Calculated properties

Within HSE06, MgMnP2O7 (space group P-1) is found to have a largest absolute integrated magnetization in any Mn atomic sphere of 4.14 Bohr magnetons.
orthorhombic AgSnTeSe4 (space group #74) was studied in r²SCAN+rVV10, where its volume equals 26.8 Å³/atom.
tetragonal Sr2ScZn3Sn4 (space group #115) was studied in r2SCAN, where its unscreened free-carrier plasma energy ħω_p equals 4.35 eV, its lowest unscreened intraband plasma energy over electric-field directions equals 1.30 eV, its energy of the lowest plasmon mode equals 12.15 eV, its solar energy absorption of an opaque layer equals 45 %, its visible light transmittance of a 10 nm film equals 25 % and its hyperbolic spectral bandwidth Δ(ħω) equals 0.61 eV.
orthorhombic SrLaCu4 (space group #47) was studied in r2SCAN, where its shear modulus G equals 17.5 GPa, its Young modulus equals 48.0 GPa, its Poisson's ratio equals 0.37, its mass density equals 6.25 g/cc, its modulus of hydrostatic compression equals 58.9 GPa and its universal elastic anisotropy index equals 0.14.
Within r²SCAN+SOC, tetragonal K2MgGeTe4 (space group #121) is found to have a SOC-corrected r2SCAN band gap of 0.82 eV.
YbAmO4 (space group R-3m) was studied in HSE06, where its calculated smallest direct gap equals 1.39 eV.
Within r2SCAN, tetragonal Hf2RuAu3 (space group #99) is found to have an imaginary part of the dielectric constant due to interband transitions at 3 eV of 25 and an imaginary part of the dielectric constant due to interband transitions at 5 eV of 11.
Within r2SCAN, tetragonal V2FeCoIr2Al2 (space group #115) is found to have a net spin moment of 0.05 μ_B/atom.